* substitutional Cr on the Se site in freestanding 2H-MoSe2 monolayer: rev-vdW-DF2 equilibrium charge state at midgap 0.00 e
* an adatom of S on free-standing monolayer WS2 (2H) under 4% biaxial tension: HSE06 equilibrium charge state at midgap 0.00 e, only stable defect charge 0.00 e
* an adatom of K on free-standing monolayer 2H-WSe2: rev-vdW-DF2 equilibrium charge state at midgap 1 e
* isolated chlorine adatom on an unsupported 2H-MoS2 monolayer: rev-vdW-DF2 equilibrium charge state at midgap 0.00 e